DFT results

r²SCAN+D3(BJ) run on Zn4Se3Te [Amm2] finished: polycrystalline shear modulus in the Voigt-Reuss-Hill approximation = 29.40 GPa, polycrystalline Young's modulus (Hill) = 76.46 GPa, VRH Poisson's ratio = 0.300, longitudinal sound speed in the polycrystalline material = 4.320 km/s, polycrystalline transverse sound velocity = 2.308 km/s, ΘD (elastic) = 267.8 K